| Crystal | Symmetry | Case | experiment | Functional | Remark | Result |
|---|---|---|---|---|---|---|
| Rb2Hf2O5 | P4/mmm, #123 | - | - | SevenNet-l3i5 (machine-learned potential) | - | atomic volume 16.8 Å³ per atom |
| antiperovskite La3InN | Pm-3m | -3% biaxial strain in the (001) plane | - | MACE-MPA-0 (machine-learned potential) | - | lowest optical phonon frequency at Γ (imaginary shown as negative) 33.97 cm-1 |
| MgZrOs2C4 | P4mm, #99 | - | - | PET-OMAD-S (machine-learned potential) | - | formation energy from the elements 0.37 eV per atom |
| HfNb2TiO8 | Pm, #6 | - | - | DFT (r2SCAN) | - | shortest bond length from Ti to its first coordination sphere 1.950 Å; longest Ti–X distance (X = first-shell neighbor) 2.025 Å |
| ScN | P63/mmc | +1.5% biaxial strain in the (0001) plane | - | DFT (LDA) | - | strain energy 6.617 meV per atom; direction-averaged in-plane stress σip (positive for tension) 5.321 GPa |
| cubic strontium dichloride | - | +2% (001) biaxial strain | unstrained SrCl2 (Fm-3m): band gap = 7.5 eV | HSE06+D3(BJ)-ATM | - | calculated electronic band gap 6.47 eV |
| Ga2SeS | - | atomically thin sheet, biaxial in-plane strain ε = +1% | - | DFT (PBE) | doubtful | hole eff. mass (directional harmonic avg.) 2.405 m_0 |
| γ-CuI | F-43m | -1.5% biaxial strain in the (111) plane | unstrained CuI (F-43m): hole mass = 1.4 m_e (from emission band temperature shift, exciton-electron collision emission) | DFT (PBEsol) | - | hole eff. mass (directional harmonic avg.) 0.390 m_0; strain energy 3.425 meV per atom; direction-averaged in-plane stress σip (positive for tension) -1.335 GPa |
| Cd3Zn2S3Se2 | Cm, #8 | - | - | DFT (PBEsol) | - | formation energy from the elements -0.64 eV per atom |
| ZrO2 (zirconium(IV) oxide) | P42/nmc, #137 | +1% (001) biaxial strain | - | rigid-ion Morse (force field) | doubtful | strain energy 5.032 meV per atom; direction-averaged in-plane stress σip (positive for tension) 7.196 GPa |
| CrS2 (chromium disulfide) | Fd-3m, #227 | spin polarization neglected | - | DFT (r2SCAN) | - | calculated electronic band gap 0.00 eV |
| CsKH2F4 | I422, #97 | +0.8% (001) biaxial strain | - | HSE06@PBE | - | calculated lowest direct bandgap 8.636 eV |